At the rVV10 level, Ge4SOSeTe (Pm) shows a mean interatomic distance between sulfur and its 3 nearest neighbouring atoms of 2.488 Å and a mean interatomic distance between oxygen and its 3 nearest neighbouring atoms of 2.076 Å.